Simulation summary

- iridium (Ir) (space group Fm-3m, No. 225), interstitial O atom (O_i), P_H2O = P_H2 = 1 bar, solid solution only, compounds not considered: r2SCAN (remark: this method missed its lab check on heats of solution) common logarithm of the equilibrium O-to-host atom ratio in solid solution at 100 °C -63.8, common logarithm of the equilibrium O-to-host atom ratio in solid solution at 400 °C -36.3, common logarithm of the equilibrium O-to-host atom ratio in solid solution at 800 °C -23.5
- osmium (Os) (space group P63/mmc, No. 194), O–vacancy complex, equilibrium vacancies, 1 bar O2, compound formation excluded: RPBE on rescaled r²SCAN geometries (remark: not checked against measurements) common logarithm of the equilibrium O-to-host atom ratio in solid solution at 100 °C -39.7, common logarithm of the equilibrium O-to-host atom ratio in solid solution at 400 °C -24.1, common logarithm of the equilibrium O-to-host atom ratio in solid solution at 800 °C -16.7
- ruthenium metal (Ru) (space group P63/mmc, No. 194), interstitial O atom (O_i), P_H2O = P_H2 = 1 bar, solid solution only, compounds not considered: RPBE on rescaled r²SCAN geometries (remark: the same calculation in r2SCAN missed its lab check on heats of solution) common logarithm of the equilibrium O-to-host atom ratio in solid solution at 100 °C -53.3, common logarithm of the equilibrium O-to-host atom ratio in solid solution at 400 °C -30.5, common logarithm of the equilibrium O-to-host atom ratio in solid solution at 800 °C -19.8
- TaN (space group P-6m2), interstitial O, under 1 bar of O2, if no compound forms: r2SCAN (remark: not checked against measurements) common logarithm of the equilibrium O-to-host atom ratio in solid solution at 100 °C -7.6, common logarithm of the equilibrium O-to-host atom ratio in solid solution at 400 °C -6.6, common logarithm of the equilibrium O-to-host atom ratio in solid solution at 800 °C -6.1
- Au (space group Fm-3m), interstitial O, under 1 bar each of H2O and H2, if no compound forms: r2SCAN (remark: this method missed its lab check on heats of solution) common logarithm of the equilibrium O-to-host atom ratio in solid solution at 100 °C -48.8, common logarithm of the equilibrium O-to-host atom ratio in solid solution at 400 °C -27.8, common logarithm of the equilibrium O-to-host atom ratio in solid solution at 800 °C -17.9
- rhodium aluminide (RhAl) (space group Pm-3m, No. 221), interstitial O atom (O_i), P_O2 = 1 bar, solid solution only, compounds not considered: r²SCAN+rVV10 on rescaled r²SCAN geometries (remark: not checked against measurements) common logarithm of the equilibrium O-to-host atom ratio in solid solution at 100 °C -8.2, common logarithm of the equilibrium O-to-host atom ratio in solid solution at 400 °C -6.4, common logarithm of the equilibrium O-to-host atom ratio in solid solution at 800 °C -5.5
- hafnium mononitride (HfN) (space group Fm-3m, No. 225), interstitial O atom (O_i), P_O2 = 1 bar, solid solution only, compounds not considered: PBEsol on rescaled r²SCAN geometries (remark: not checked against measurements) common logarithm of the equilibrium O-to-host atom ratio in solid solution at 400 °C -3.1, common logarithm of the equilibrium O-to-host atom ratio in solid solution at 800 °C -3.8
- tantalum metal (Ta) (space group Im-3m, No. 229), O–vacancy complex, equilibrated vacancies, P_H2O = P_H2 = 1 bar, provided no compound phase forms: PBEsol on rescaled r²SCAN geometries (remark: not checked against measurements) common logarithm of the equilibrium O-to-host atom ratio in solid solution at 100 °C -12.4, common logarithm of the equilibrium O-to-host atom ratio in solid solution at 400 °C -7.4, common logarithm of the equilibrium O-to-host atom ratio in solid solution at 800 °C -5.0
- V (space group Im-3m), O trapped at a vacancy, vacancies in equilibrium, under 1 bar of O2, if no compound forms: RPBE on rescaled r²SCAN geometries (remark: not checked against measurements; run without spin, though r2SCAN would give the crystal moments; beyond the dilute limit, so only a formal value) common logarithm of the equilibrium O-to-host atom ratio in solid solution at 100 °C 21.6, common logarithm of the equilibrium O-to-host atom ratio in solid solution at 400 °C 10.2, common logarithm of the equilibrium O-to-host atom ratio in solid solution at 800 °C 5.0
- molybdenum (Mo) (space group Im-3m, No. 229), O–vacancy complex, equilibrated vacancies, P_H2O = P_H2 = 1 bar, provided no compound phase forms: r2SCAN (remark: not checked against measurements) common logarithm of the equilibrium O-to-host atom ratio in solid solution at 100 °C -34.2, common logarithm of the equilibrium O-to-host atom ratio in solid solution at 400 °C -19.5, common logarithm of the equilibrium O-to-host atom ratio in solid solution at 800 °C -12.5